DFT results

Formula  Space group  System  Theory  Remark  Result
Nb3S4  P63/m  -  DFT (r2SCAN)  -  modulus of rigidity 52 GPa; Young's modulus 133 GPa
Er2Ir3Sn5  Cmc21  -  r2SCAN with the coupling to phonons  -  γ (r2SCAN) 13.62 mJ/(mol K²)
Ho2S3  R-3c  -  r2SCAN+rVV10  -  average volume per atom 24.6 Å³/atom
LaMoO3  Pnma  temperature: 300  r2SCAN+U  without scattering by spins  largest eigenvalue of κ_lat (r2SCAN+U, phonon BTE, T = 300 K) 5.39 W m-1 K-1; average lattice thermal conductivity of the isotopically pure crystal at 300 K (BTE, r2SCAN+U) 5.28 W m-1 K-1; lattice thermal conductivity along the a axis at 300 K from the Boltzmann transport equation with r2SCAN+U 5.27 W m-1 K-1; b-axis lattice thermal conductivity κ_l at T = 300 K from Boltzmann transport theory at the r²SCAN+U level 5.01 W m-1 K-1; c-axis lattice thermal conductivity at 300 K from the Boltzmann transport equation with r2SCAN+U 5.39 W m-1 K-1